LDA on r2SCAN+rVV10 geometries run on a free-standing (210) film of 8 cation layers cut from antipolar orthorhombic (Pbca) HfO2, indexed on a 10.0 × 5.2 × 5.0 Å cell, with 3 H2O taken up on each face per 73 Å² cell (remark: the same calculation in r2SCAN+rVV10 missed its lab check) finished: E_surf (mean of both faces, relative to the crystal and free H2O at 0 K) = 0.47 J/m2, adsorption energy per H2O relative to the bare film (negative if favorable) = -2.107 eV